{"compound": "ordered NiGe0.25Si0.75", "space_group": "#11", "system": "neutral Ge monovacancy (VGe), Ge-rich", "method": "DFT (r2SCAN)", "ΔEf [eV]": 1.4}
{"compound": "VxTi1−xO2 (x = 0.75)", "space_group": "#12", "system": "chemically disordered alloy", "method": "r2SCAN+U", "average magnitude of the local V spin moment (atomic spheres) [μ_B]": 0.78}
{"compound": "Zr3AlC", "space_group": "#63", "system": "(011) surface plane, Zr termination above Zr, Zr and Al2C2", "method": "DFT (r2SCAN)", "Δz of surface Zr (positive away from the slab center) [Å]": -0.22}
{"compound": "SrMgAu2Ga", "space_group": "#119", "system": "(001) surface plane, a half-occupied layer of Au termination above Sr and, on the other side, a half-occupied layer of Au termination above MgGa", "method": "DFT (r2SCAN)", "γ_avg [J/m^2]": 0.94, "average isotropic surface stress (positive = tensile) [N/m]": 0.4}
{"compound": "3C-SiC", "space_group": "#216", "system": "Si on the C site (SiC)", "method": "r2SCAN with HSE06 band edges", "emission linewidth at 300 K for electron capture by the +1 charge state [eV]": 0.38}
{"compound": "BiScO4", "space_group": "#65", "system": "N substituting for O (NO), 4j, frac. coords. 0 0.2 0.5, atomic μ fixed by the host's decomposition phases", "method": "r2SCAN with HSE06 band edges", "formation energy (EF = Eg/2) [eV]": 5.76}
{"compound": "AgCd2GaS4", "space_group": "Pmn21", "system": "Mg on Ga's site", "method": "r2SCAN with HSE06 band edges", "number of unpaired electrons in the 0 charge state": 1, "number of unpaired electrons in the -1 charge state": 0.00}
{"compound": "Sr2SeCl2", "space_group": "#166", "method": "r2SCAN+rVV10", "nearest-neighbour bond length d(Sr–Cl) [Å]": 2.89, "nearest-neighbour bond length d(Sr–Se) [Å]": 3.13}
{"compound": "chalcopyrite MgSnP2", "system": "Mg monovacancy (VMg)", "method": "r2SCAN with HSE06 band edges", "remark": "further charges may be stable", "transition level ε(+1/0) measured from the VBM [eV]": 0.87, "transition level ε(+1/0) measured down from the CBM [eV]": 1.23, "transition level ε(0/-2) measured from the VBM [eV]": 0.99, "transition level ε(0/-2) measured down from the CBM [eV]": 1.11}
{"compound": "Sr3CaIr2O9", "space_group": "#14", "system": "(101) surface plane, 3 O termination above CaIr2", "method": "DFT (r2SCAN)", "work function Φ [eV]": 4.4}
{"compound": "BaGa2Se4", "space_group": "#66", "system": "Ba self-interstitial (Ba_i), under the most favorable growth conditions for the defect", "method": "r2SCAN+rVV10 with HSE06 band edges", "remark": "further charges may be stable", "formation energy at the VBM for charge state +2 [eV]": -2.26}
{"compound": "SrS3", "space_group": "#113", "system": "H interstitial defect (H_i)", "method": "r2SCAN with HSE06 band edges", "zero-phonon transition energy for electron capture by the q = 0 defect [eV]": 1.41, "reorganisation energy λ for electron capture by a centre of charge 0 [eV]": 0.85, "emission peak energy for radiative electron capture in charge state 0 [eV]": 0.56, "emission linewidth at 300 K for electron capture by the 0 charge state [eV]": 0.52}
{"compound": "cubic In2O3", "system": "Zn–Ga complex (ZnIn–GaIn)", "method": "hybrid DFT (HSE06)", "remark": "shallow levels aren't counted", "min. stable charge state [e]": -1}
{"compound": "Ca5Si2O8(CO3)", "space_group": "P21/c", "system": "Ca vacancy, site 4e at 0.33 0.01 0.13", "method": "hybrid DFT (HSE06)", "remark": "further charges may be stable", "transition level ε(-1/-2) measured from the VBM [eV]": 0.92, "transition level ε(-1/-2) measured down from the CBM [eV]": 5.47}
{"compound": "InBr3", "space_group": "R-3", "system": "In vacancy, in the growth that favours it most", "method": "r2SCAN+rVV10 with HSE06 band edges", "formation energy at the VBM for charge state +3 [eV]": 3.45, "formation energy at the VBM for charge state +1 [eV]": 3.88, "formation energy at the VBM for charge state 0 [eV]": 5.10, "formation energy at the VBM for charge state -1 [eV]": 6.91, "formation energy at the VBM for charge state -2 [eV]": 8.57, "formation energy at the VBM for charge state -3 [eV]": 11.46}
{"compound": "ordered Ba0.8Sr0.2O", "space_group": "#87", "system": "La substituting for Sr (LaSr)", "method": "r2SCAN with HSE06 band edges", "transition level ε(+1/0) measured from the VBM [eV]": 3.49, "transition level ε(+1/0) measured down from the CBM [eV]": 0.00}